Computed values

formula & space group & case & functional & remark & result \\
\hline
ligand-exchange pathway from RuH(O)F$_{3}$ + SiH$_{4}$ to RuH$_{2}$(O)F$_{2}$ + SiH$_{3}$F in the gas phase & - & - & transition-state theory with Eckart tunneling on r2SCAN-D4//ωB97X-D3(BJ) & not checked against measurements; a species has a lower, rearranged form & log10 of the rate constant in cm³ molecule⁻¹ s⁻¹ (100 °C, high-pressure limit) -20.6; log10 of the rate constant in cm³ molecule⁻¹ s⁻¹ (200 °C, high-pressure limit) -19.1; log10 of the rate constant in cm³ molecule⁻¹ s⁻¹ (300 °C, high-pressure limit) -18.1; log10 of the rate constant in cm³ molecule⁻¹ s⁻¹ (400 °C, high-pressure limit) -17.3 \\
BN & F-43m & Mn on B's site, net spin 4 μB at charge 0 and 5 μB at charge -1 & DD-r2SCAN & - & mass-weighted displacement ΔQ between the charge states (0/-1) 0.62 amu^½ Å; largest displacement of an atom between the charge states (0/-1) 0.10 Å \\
α-aluminum(III) oxide & - & Si$_\text{Al}$-Y$_\text{Al}$ associate, charge 0, spin 1/2, about C3 symmetry, nucleus: Al with 6 O at 1.83 to 2.01 Å, 3.39 Å from the atom with the most spin, mean of 3 alike & DD-PBE0 on HSE06 geometries & this charge is never the stable one; the isotropic part lacks core polarization & isotropic ²⁷Al hyperfine coupling a 5.99 MHz; axial ²⁷Al hyperfine coupling b (A∥ = a + 2b) 0.61 MHz \\
columbium & Im$\bar{3}$m & palladium replacing niobium at the pure screw (1/2)⟨111⟩ dislocation, b = 1/2⟨111⟩, line direction ⟨111⟩, defect spacing of 8.5 Å along the line & r2SCAN on PBEsol geometries & this method missed its lab check in other metals; only the best place tried, as it's hardly bound or is repelled & binding energy to the dislocation (positive if they attract) -0.07 eV \\
reaction Ru(dmpd)2* → Ru(CH3C(CH)CHC(CH2)CH3)(dmpd)* + H* on Ru(0001) precovered with 10.1 H per nm² & - & 1.59 nm² cell, dmpd: 2,4-dimethylpentadienyl & rev-vdW-DF2 & this method missed its lab check on clean surfaces' barriers; the search may have missed a lower arrangement of the layer; any barrier to entering the layer is left out & energy of the transition state relative to the gas-phase reactant -0.83 eV \\
bare β-Ga2O3(010) & - & Cl atom (in Cl4Ta; bonded to Ta, and to Ga of the surface; Cl-Ta 2.40 Å, Cl-surface Ga 2.36 Å; one of 2 alike) of reacted TaCl5 (split into Cl4Ta (on Ga and O) and Cl (on Ga)), coverage 0.73 per nm² & PBEsol ΔSCF on r2SCAN+rVV10 geometries & not checked against measurements; the surface is metastable, as it has a lower form; other products may be lower & core-level Cl 2p3/2 binding-energy shift (relative to Cl bonded to Ta in gaseous TaCl5, a mean over 5 such atoms) -0.49 eV \\
HfO$_{2}$ (polar orthorhombic Pca2₁) doped with Cr on 12.5% of the cation sublattice and charge-balanced by vacancies on 3.12% of O sites & - & σ = 0, Hf$_{28}$Cr$_{4}$O$_{62}$ SQS (one configuration), homogeneous P reversal through P4_2/nmc & LDA & not checked against measurements; the tetragonal structure is distorted & switching barrier 107.4 meV per formula unit; energy of the reversed state relative to the start, with the dopants left in place 48.5 meV per formula unit; spontaneous polarization (half the charge switched along c) 44.0 μC/cm² \\
SnClI···SiH$_{2}$ClI product complex formed by gas-phase ligand exchange between SnCl$_{2}$ and SiH$_{2}$I$_{2}$ & - & spin-zero state & ωB97M-V//ωB97X-D3(BJ) & not checked against measurements & enthalpy at 298 K relative to the separated reactants -51.6 kJ/mol \\
Ag diffusion along the coincidence interface of Cu(111) with Si-terminated 3C-SiC(111) & - & matched at 13:9 surface cells, rotated by 13.9°, SiC strained by -1.4% and -1.4% & RPBE & the same calculation in r2SCAN missed its lab check; an idealized interface & activation energy including any defect formation (along [-101]) 1.38 eV; activation energy including any defect formation (along [1-21]) 1.38 eV; activation energy in the easiest direction minus the bulk's -0.18 eV; activation energy in the easiest direction minus the bulk's, plus the segregation energy -0.30 eV \\
bare cubic TaN(100), distorted & - & C atom (bonded to F and 2 C) of intact adsorbed hexafluorobutadiene, coverage 0.65 per nm² & r2SCAN ΔSCF on r2SCAN+rVV10 geometries & its lab check passed, but had no case like this; the thin slab distorts; the surface is metastable, as it has a lower form; the slab is probably too thin, so it may be 0.4 eV off; at best metastable, as a reacted form is lower & core-level C 1s binding energy (from the Fermi level, calibrated to one measured line) 286.86 eV \\
P21/c Hf$_{0.5}$Zr$_{0.5}$O$_{2}$ with 12.5% of the cations replaced by Sc and 6.25% by Mo & - & fully relaxed Hf$_{13}$Zr$_{13}$Sc$_{4}$Mo$_{2}$O$_{64}$ supercell, one special quasi-random structure & r2SCAN+rVV10 & - & monoclinic angle 99.1 degrees; volume per cation site 34.21 Å³ \\
intermediate INT1 of aqueous-phase Si–N bond scission by OH⁻ in the Si3N4 model cluster SiF$_{3}$-N(SiH$_{3}$)$_{2}$ & - & 4 further explicit waters, etchant at 1 mol/L, associative path; at this point: adduct & ωB97M-V/SMD//B3LYP-D4 & a structure keeps a stray imaginary mode & Si-N Wiberg bond order (bond to the leaving group) 0.72; intrinsic atomic orbital charge on the central Si 1.97 e; intrinsic atomic orbital charge on the leaving N -1.33 e; Si-O Wiberg bond order (new bond) 0.59 \\